| Formula | Symmetry | Theory | Density of states within about 0.4 eV of the Fermi energy [states/eV per atom] | Modulus of rigidity (Hill average) [GPa] | Isotropic Young's modulus in the Voigt–Reuss–Hill (VRH) scheme [GPa] | Poisson's ratio from the Hill-averaged bulk and shear moduli | Longitudinal sound speed in the polycrystalline material [km s⁻¹] | S-wave velocity of the polycrystalline material [km s⁻¹] |
|---|---|---|---|---|---|---|---|---|
| Nb3Ir5 | Amm2 | r2SCAN | 0.629 | 143.8 | 370.8 | 0.289 | 5.380 | 2.930 |